DFT results

Hg2SSe in R3m | r2SCAN | V/N: 27.8 Å³ per atom